DFT results

isolated neutral P–Tl diatomic system, collision treated classically, repulsive wall only, lowest state found, as a function of relative translational energy by scalar-relativistic LDA (remark: not checked against measurements) => transport cross section at 100 eV 4.16 Å², transport cross section at 300 eV 2.61 Å², transport cross section at 1000 eV 1.41 Å², transport cross section at 3000 eV 0.714 Å²